At the DFT (r2SCAN) level, Ti4ZnGa11 (P4mm) shows an elastic constant (C11) of 220 GPa, an elastic constant (C12) of 65.9 GPa, an elastic constant (C13) of 59.0 GPa, an elastic constant (C33) of 203 GPa, an elastic constant (C44) of 66.4 GPa and an elastic constant (C66) of 93.0 GPa.
According to DFT (r2SCAN), 121Sb Mössbauer spectroscopy of tetragonal La2Rh4InSb3 (P-4m2, #115) has a mean isomer shift against InSb of 2.08 mm/s.
At the DFT (r2SCAN) level, hexagonal NdPt2B (P6_222, #180) shows a unscreened plasma energy of free electrons of 2.24 eV, a least unscreened plasma energy over polarisations of 1.98 eV, a lowest plasmon of 11.71 eV, a plasmonic quality −ε1/ε2 at 633 nm of 0.05, a sunlight absorbed by an opaque piece of 47 % and a daylight through a 10 nm film of 31 %.
At the r2SCAN+rVV10 level, triclinic strontium hydrogen selenite (P-1, #2) shows a field gradient Vzz (Sr) of -5.39 ×10²¹ V/m², a field gradient's asymmetry (Sr) of 0.57, a quadrupole coupling size (Sr) of 39.7 MHz and a highest NQR line (Sr) of 6.44 MHz.